{"formula": "Bi2In2Sr", "sg": "P63/mmc, no. 194", "xc": "r2SCAN+rVV10", "magnetic moment per atom [μ_B/atom]": 0.0}
{"formula": "ordered Mg0.8Hg0.2Se", "sg": "R3m, no. 160", "xc": "hybrid DFT (HSE06)", "κL along a at room temperature (HSE06, BTE) [W/m·K]": 6.48, "κL along b at room temperature (BTE, HSE06) [W/m·K]": 6.48, "HSE06 lattice thermal conductivity κ_lat in the c direction at room temperature from the phonon Boltzmann equation [W/m·K]": 1.66, "Λ50 at room temperature (phonon BTE, HSE06) [nm]": 31.4, "average isotopically pure lattice thermal conductivity at room temperature (BTE, HSE06) [W/m·K]": 5.12, "four-phonon scattering rate normalized to the total rate for heat-carrying phonons at room temperature (BTE at the HSE06 level) [%]": 22.0}
{"formula": "Sn3Ag5(110) surface", "sg": "Cmcm, no. 63", "xc": "DFT (r2SCAN)", "surface energy γ [J/m²]": 0.6}
{"formula": "Bi2CaTe4", "sg": "R-3m, no. 166", "xc": "derived from perturbation theory for the dielectric response (r2SCAN)", "maximum refractive index n over all polarization directions": 3.93, "average Bi BEC [e]": 4.80}